| Compound | Symmetry | System | Method | Remark | ¹⁸¹Ta isotropic hyperfine constant a [MHz] |
|---|---|---|---|---|---|
| monoclinic ZrO2 | P21/c | Cl on O's site next to Ta on Zr's site, charge -1, spin 1/2, on the O site with 3 Zr at a mean 2.09 Å, about C1 symmetry, nucleus: Ta with 6 O at 2.09 to 2.32 Å and 1 Cl at 2.39 Å, part of the defect and with the most spin | PBEsol on HSE06 geometries | transition-metal guests' couplings missed their lab check; this charge is never the stable one; much of the isotropic part may be the PAW potential's error; the PAW potential made test molecules' isotropic parts too large; the orbital term is left out, and may be large; the isotropic part lacks core polarization | -223 |